Simulation summary

* oxygen on Re(0001) at +5% strain: PET-MAD (a learned potential) O adsorption energy at 1/4 ML coverage -5.24 eV, adsorption energy of oxygen on increasing the coverage from 1/4 to 1/2 ML -4.97 eV, adsorption energy E_ads of the O added between 1/2 and 1 ML -4.07 eV, perpendicular O–substrate stretch at θ = 1/4 ML 514 1/cm
* O/Pd(111) at -2.2% strain: BEEF-vdW (Quantum ESPRESSO, free layers: 2, k points: 12, layers: 4) O adsorption energy at 1/4 ML coverage -1.06 eV, adsorption energy of oxygen on increasing the coverage from 1/4 to 1/2 ML -0.261 eV, adsorption energy E_ads of the O added between 1/2 and 1 ML 1.03 eV, perpendicular O–substrate stretch at θ = 1/4 ML 452 1/cm
* oxygen on Ag(111) at +0.7% strain: the mean of r²SCAN and BEEF-vdW O adsorption energy at 1/4 ML coverage -0.385 eV, perpendicular O–substrate stretch at θ = 1/4 ML 357 1/cm, swap energy of the two topmost layers of the oxygen-covered surface 0.00 eV per atom
* oxygen on Tc(0001): HSE06 (VASP) O adsorption energy at 1/4 ML coverage -3.66 eV, adsorption energy of oxygen on increasing the coverage from 1/4 to 1/2 ML -3.45 eV, adsorption energy E_ads of the O added between 1/2 and 1 ML -3.04 eV, Δφ(θ = 1/4 ML) 0.20 eV